DFT results

1. AlB2-type B2Hf, +0.8% (0001) biaxial strain: PW91 (remark: without LO-TO splitting) maximum zone-center phonon frequency (no LO-TO splitting) 765 cm^-1
2. orthorhombic Ge3Si2Sn (#44): r²SCAN+SOC (remark: doubtful: it includes the strain energy of another functional's geometry) formation energy from the elements 0.05 eV atom⁻¹
3. trigonal AgAsClIn (#156), -2% (0001) biaxial strain: PBEsol computed lowest direct band-gap energy E_dir 0.195 eV
4. ψ-Au3In2, (0001) biaxial strain, ε_∥ = +2%, ε_⊥ = 0: PBE average nearest-neighbor distance 2.858 Å, shortest In–neighbor distance in the first coordination shell 2.826 Å, distance from In to its farthest first-shell neighbor 3.493 Å
5. monoclinic CoPd (#12), -0.5% (100) biaxial strain: PET-OMat-S (machine-learned potential) mean atomic volume 13.3 Å^3/atom
6. L12 PdPt3: PET-OMat-S (machine-learned potential) isotropic aggregate V_P 3.888 km/s, polycrystalline transverse sound velocity 1.500 km/s, Θ_D (elastic) 203.1 K
7. Be3MgO4 (I-42m): MACE-MPA-0 (machine-learned potential) elastic stiffness c44 134.1 GPa, Poisson's ratio (Voigt–Reuss–Hill average) 0.266, isotropic aggregate V_P 10.13 km/s, polycrystalline transverse sound velocity 5.720 km/s, Θ_D (elastic) 939.6 K
8. Ruddlesden–Popper O10Sr4V3, +0.5% (001) biaxial strain: PBE strain perpendicular to the (001) plane -0.492 %